CsCo₂PuBr₈ (space group R3̄) was studied in r2SCAN+U+rVV10, where its magnetic moment equals 0.00 μ_B/atom. K₂CeCu₂S₄ (space group C2/m) was studied in r2SCAN shifted to the HSE06 gap, where its refractive index along c* at a wavelength of 589 nm equals 2.43, its refractive index at 589 nm for light polarized along b equals 2.79 and its refractive index n_a at 589 nm equals 3.77. Within r2SCAN+U, RbLi₂CeBr₆ (space group R3̄) is found to have a volume of 36.1 Å3/atom. Within r²SCAN, Ir2InGa (space group P4/mmm) is found to have an absorptive part of the interband relative permittivity at 0.5 eV of 32, an absorptive part of the interband relative permittivity at 0.75 eV of 19, an absorptive part of the interband relative permittivity at 1 eV of 14, an absorptive part of the interband relative permittivity at 1.25 eV of 11, an absorptive part of the interband relative permittivity at 1.5 eV of 10 and an absorptive part of the interband relative permittivity at 2 eV of 11. Li₂ScPuTe₄ (space group P2/m) was studied in r2SCAN+rVV10, where its DOS effective mass m_d* of the conduction band equals 9.5 mₑ, its effective density of states at the conduction band edge at room temperature equals 7.3e+20 per cm³, its splitting between the lowest CB and the next like-spin CB equals 0.00 eV, its effective hole mass equals 0.48 mₑ, its valence band DOS mass equals 0.58 mₑ and its effective DOS N_v (T = 300 K) equals 1.1e+19 per cm³. ZrI2Cl (space group Amm2) was studied in r2SCAN+rVV10, where its volume equals 36.0 Å3/atom. Within r²SCAN, uranium difluoride dioxide (UO₂F₂) (space group R3̄m) is found to have a r2SCAN band gap without spin-orbit coupling of 2.72 eV. GaZrMoO₆ (space group P4₂nm) was studied in r2SCAN+U, where its formation energy relative to the convex hull equals 61 meV/atom and its density ρ equals 5.75 g/cm^3.